PBE0-D3(BJ) gives gaseous GaMe2(dmp) (dmp: 3-dimethylaminopropyl) a min. d(Ga-C) (central atom–ligand) of 1.983 Å, a longest Ga–C coordination distance at the Ga center of 2.001 Å, a Ga-N bond distance, center to ligand of 2.203 Å, a partial charge on the central Ga from IAO population analysis of 0.79 e and a QTAIM charge on the central Ga of 1.35 e.